Computed values

Compound	Symmetry	Case	Functional	Remark	Result
CdCo3Al2	No. 123	-	DFT (PBEsol)	without LO-TO splitting	maximum zone-center phonon frequency (no LO-TO splitting) 388 1/cm
YAg2Zn2	I4/mmm	+2.4% biaxial strain in the (110) plane	PET-OMat-S (machine-learned potential)	without LO-TO splitting	maximum zone-center phonon frequency (no LO-TO splitting) 206 1/cm
TaRu5Si4	No. 123	under biaxial strain of +1.5% in the (110) plane	DFT-LDA	-	theoretical bandgap energy 0.00 eV
Ga4P3As	P3m1	+1% biaxial strain in the (11-20) plane	DFT (PBEsol)	-	lowest zone-center optical phonon frequency (negative if imaginary) 55.06 1/cm